[PBEsol] Cd1 Mn1 N2 P2 Sn2 (P3m1), 2:2 superlattice: formation energy per atom = 0.2 eV per atom
[PBEsol] C2 Mo1 Ti2 W1 (P3m1), 1:1 superlattice: formation energy per atom = -0.5 eV per atom